| crystal | space group | theory | V/N [Å3/atom] |
|---|---|---|---|
| Ga7P2As3Sb2 | R3m | PBEsol | 24 |